crystal  space group  system  method  remark  result
the reaction CH3N(CH3)CH2CHN(CH3)CH3* + O* → CH3N(CH3)CHCHN(CH3)CH3* + OH* on Co(0001)  -  -  optB88-vdW//rev-vdW-DF2  the same calculation in rev-vdW-DF2 missed its lab check  Ea relative to separately adsorbed reactants 1.24 eV
[Cu(CH2N5)(H2O)](aq) + CH2N5⁻(aq) ⇌ [Cu(CH2N5)2]⁻(aq) + H2O  -  ligand, in any protonation state: 5-aminotetrazolate  PBE0-D3(BJ)/SMD//B3LYP-D4 with 12 explicit outer waters  the same calculation in ωB97M-V/SMD missed its lab check; the method's mean absolute error on like measurements is 2.2 log units  log₁₀ K_bind (25 °C) 6.7
substitutional Sb on one Al site 2.8 Å below the Al-terminated RuAl(100) surface  -  -  rev-vdW-DF2  -  height h of Sb above the top atoms of the bare surface -2.79 Å; off-centre displacement of the antimony atom 0.02 Å; d_min(Sb–Ru) 2.61 Å; d_min(Sb–Al) 2.94 Å; Sb Bader charge 0.46 e; maximum atomic displacement d_max in the host 0.15 Å
C-type Sc2O3  -  F_O, charge -1, atom: Sc with 5 O at 2.04 to 2.26 Å and 1 F at 2.60 Å, 2.6 Å from the defect  HSE06 ΔSCF on r2SCAN geometries  such values missed their lab check, which had only other elements  ΔEB(Sc 2p) relative to the same site in the perfect lattice -2.94 eV; Sc 2p XPS chemical shift vs. the mean of all scandium sites in the defect-free crystal -2.97 eV
gas-phase dissociation SiCl2(NMe2)⁺ → SiCl2⁺ + NMe2  -  -  ωB97M-V//ωB97X-D3(BJ)  not checked against measurements  fragmentation energy at 0 K 5.18 eV
an intermediate of the gas-phase oxidative addition RhCp + Si2H6 → Rh(SiH3)2Cp  -  triplet, with both the old and the new bonds  ωB97M-V//ωB97X-D3(BJ)  not checked against measurements  H_rel (298 K, separated reactants as zero) -121.2 kJ/mol
amorphous SiO2/amorphous InGaZnO4 heterostructure  -  In atom (bonded to 5 O at 2.02 to 2.25 Å; 2.6 Å from the defect's centre; 1.0 Å into the amorphous InGaZnO4 from the interface) at an O vacancy with added H (charge +2; spin moment 1 μB; 1.4 Å into the amorphous InGaZnO4 from the interface) in a stack  r2SCAN ΔSCF on HSE06 geometries  atoms' shifts narrowly missed their lab check; one small model of the interface; the mean of any spin-split line; includes a wider rearrangement of the stack; atoms move off their sites; the passivant doesn't stay bonded at the defect  In 3d binding energy shift relative to the average inside the defect-free amorphous InGaZnO4 1.13 eV
YAl3N4  Cm  Zr_Al, ordered alloy, Wyckoff position 2a, coordinated by 4 N at an average distance of 1.95 Å  r2SCAN with HSE06 band edges  a further charge may be stable; this method missed its lab check  most positive thermodynamically stable charge state 1 e; lowest stable charge state q 0.00 e
amorphous phase of In-Ga-Zn-O with 1:1:4 cation stoichiometry  -  Ga atom (bonded to 4 O; 3.81 Å from the defect) (the higher in coupling of 2 such) at interstitial H (charge -1; as H on metal; nearest metals Zn at 1.6 Å, Zn at 1.7 Å, Zn at 2.9 Å, Ga at 3.2 Å and In at 3.5 Å)  HSE06 on r2SCAN geometries  such values missed their lab check; a learned potential made the glass; usually not the lowest form at this charge; includes a lasting rearrangement of the glass  ⁷¹Ga QCC (C_Q) 13.2 MHz
amorphous phase of In-Ga-Zn-O with 4:1:1 cation stoichiometry  -  In atom (bonded to 5 O at 2.03 to 2.22 Å), melt-quench model no. 3, without defects  LAK on r2SCAN geometries  such values missed their lab check, which had only other elements; a learned potential made the glass  ¹¹⁵In quadrupolar coupling constant C_Q 140 MHz
reaction Ir(MeCp)(chd)* → Ir(cyclo[CH2CHCHCHCHCH])(MeCp)* + H* on Ir(211)  -  chd: 1,3-cyclohexadiene  rev-vdW-DF2  DFT didn't follow the whole path  C–H distance in the transition state, breaking bond 1.11 Å; magnitude of the imaginary frequency at the transition state in the rigid-slab approximation 71 cm⁻¹; Q_ads^TS (Bader, net) -0.19 e; ΔZPE‡ (forward) -0.03 eV
the gas-phase reaction SiH3Cl → SiH2Cl + H  -  -  a collision-limit estimate on CCSD(T)//PBE0-D3(BJ) with Lindemann falloff  not checked against measurements  log10 of the upper-bound first-order rate constant (s⁻¹) at 300 °C under 100 Pa of N2 -20.9